Computed values

Si (silicon), lattice vacancy paired with a lattice vacancy, charge +1, spin 1/2, about C2h symmetry, nucleus: Si with 4 Si at 2.35 to 2.37 Å, 3.8 Å from the atom with the most spin, mean of 2 alike
functional: HSE06
remark: the ground state is unsure; not the lowest state that a search found
net spin within the atom's Voronoi cell: 0.022 electrons
s-projected spin magnetization within the atom's PAW sphere: 0.002 electrons
local p-channel spin population (PAW-sphere projection): 0.007 electrons

zinc-blende SiGe, silicon-site vacancy, an ordered alloy, charge +1, spin 1/2, about C3v symmetry, nucleus: Si with 4 Ge at 2.40 to 2.41 Å, 9.82 Å from the atom with the most spin, mean of 3 alike
functional: HSE06
remark: sensitive to the k-mesh
net spin within the atom's Voronoi cell: 0.006 electrons
local p-channel spin population (PAW-sphere projection): 0.003 electrons

4H-SiC (P63mc), interstitial Si, 4H polytype, charge -1, spin 1/2, about C1 symmetry, nucleus: Si with 4 C at 1.88 to 1.92 Å, 2.91 Å from the atom with the most spin
functional: DD-PBE0 on HSE06 geometries
remark: this charge is never the stable one
net spin within the atom's Voronoi cell: 0.046 electrons

alpha-quartz silica, arsenic replacing silicon paired with interstitial hydrogen, charge -1, spin 1/2, about C1 symmetry, nucleus: Si with 4 O at 1.60 to 1.63 Å, 3.04 Å from the atom with the most spin
functional: DD-PBE0 on HSE06 geometries
remark: this charge is never the stable one
net spin within the atom's Voronoi cell: 0.001 electrons

m-hafnia, molybdenum replacing hafnium, charge -1, spin 3/2, about C1 symmetry, nucleus: Hf with 7 O at 2.05 to 2.26 Å, 3.38 Å from the atom with the most spin
functional: r²SCAN on HSE06 geometries
net spin within the atom's Voronoi cell: 0.004 electrons

β-Si3N4 (P63/m), Si on N's site, charge +2, spin 1/2, on the N site with 3 Si at a mean 1.73 Å, about C1 symmetry, nucleus: Si with 1 N at 1.88 Å and 3 Si at 2.21 to 2.33 Å, part of the defect and with the most spin
functional: DD-PBE0 on HSE06 geometries
net spin within the atom's Voronoi cell: 0.331 electrons